With WC, we obtain for orthorhombic HgZn3S2Se2 (space group Amm2) a calculated band gap of 0.46 eV. As measured, ZnGa2Se4 (phase not stated) has a band gap of 2.2 eV (298 K, approximate value). Calculations on tetragonal ZnGa2Se4 (space group P-42m) with hybrid DFT (HSE06) yield a calculated band gap of 2.18 eV. With rev-vdW-DF2, we obtain for Y5SbBi4 (space group Immm) a calculated band gap of 0.00 eV. With r2SCAN+SOC, we obtain for BAl2PAs2 (space group Immm) a calculated band gap of 0.00 eV. Calculations on tetragonal SrBaO2 (space group I41/amd) with DD-r2SCANH yield a calculated band gap of 4.74 eV. With hybrid DFT (HSE06), we obtain for tetragonal ScIrCoAl (space group I-4m2) a calculated band gap of 0.00 eV. Calculations on hexagonal LaAuSn (space group P63/mmc) with hybrid DFT (HSE06) yield a calculated band gap of 0.00 eV. Calculations on monoclinic Al4N3P (space group Pm) (+1.5% biaxial strain parallel to (001)) with TASK yield a calculated band gap of 1.82 eV.